{"compound": "V6N", "space_group": "P-31m", "method": "PET-MAD-S 1.6 (machine-learned potential)", "formation energy [eV per atom]": -0.30}
{"compound": "TiNbSi3C5", "space_group": "P3m1", "method": "hybrid DFT (HSE06)", "formation energy [eV per atom]": -0.06}
{"compound": "C15 LaRh2", "space_group": "Fd-3m", "method": "DFT (r2SCAN)", "formation energy [eV per atom]": -0.73}
{"compound": "Ca2ThTeS3", "space_group": "Amm2", "method": "r²SCAN+D3(BJ)-ATM", "formation energy [eV per atom]": -2.21}
{"compound": "K5RbTe2F2", "space_group": "I4/mmm", "method": "DFT-PBEsol", "formation energy [eV per atom]": -1.71}
{"compound": "LaCu2Al", "space_group": "P63/mmc", "method": "DFT-PBEsol", "formation energy [eV per atom]": -0.30}
{"compound": "Li2H4O2BrI", "space_group": "Pmm2", "method": "MACE-MPA-0 (machine-learned potential)", "formation energy [eV per atom]": -1.34}
{"compound": "NaTlAg2Te2", "space_group": "P-3m1", "method": "DFT (r2SCAN)", "formation energy [eV per atom]": -0.44}
{"compound": "SrNiGeN", "space_group": "P4/nmm", "method": "DFT (LDA)", "remark": "doubtful: it includes the strain energy of another functional's geometry", "formation energy [eV per atom]": -0.73}
{"compound": "SrPbS2", "space_group": "P4/mmm", "method": "PET-OMat-S (machine-learned potential)", "formation energy [eV per atom]": -1.36}
{"compound": "ordered Hg0.5Cd0.5Te", "space_group": "Pmc21", "method": "DFT (r2SCAN)", "formation energy [eV per atom]": -0.37}
{"compound": "RbLiCdSe2", "space_group": "I-4m2", "method": "DFT (LDA)", "formation energy [eV per atom]": -1.05}
{"compound": "RbVBr3", "space_group": "P63/mmc", "method": "WC", "remark": "not the ground state; doubtful: it includes the strain energy of another functional's geometry", "formation energy [eV per atom]": -1.33}
{"compound": "Ba2O8IBr3", "space_group": "C2", "method": "SOGGA", "remark": "doubtful: it includes the strain energy of another functional's geometry", "formation energy [eV per atom]": -0.96}
{"compound": "ordered GeS0.6Te0.4", "space_group": "C2/m", "method": "DFT-PBEsol", "formation energy [eV per atom]": -0.17}
{"compound": "Sc2RuIr", "space_group": "Fm-3m", "method": "TPSS", "formation energy [eV per atom]": -0.81}